Computed values

| formula | symmetry | functional | enthalpy of formation [eV/atom] |
|---|---|---|---|
| ordered Hf1.5Zr3Ti1.5FeSe2 | P31m | DFT-PBEsol | -0.68 |